Cu3Al [Pmmn], free-standing 1.26 nm thick (100) film, with the a axis shorter than b, 6 atomic layers, 300 K, current along [001] | r2SCAN (remark: not checked against measurements) | ballistic conductance per unit width at E − EF = -0.2 eV 12.4 G₀/nm | ballistic conductance per unit width at E − EF = -0.1 eV 13.0 G₀/nm | ballistic conductance per unit width at E − EF = +0.1 eV 14.6 G₀/nm | ballistic conductance per unit width at E − EF = +0.2 eV 14.1 G₀/nm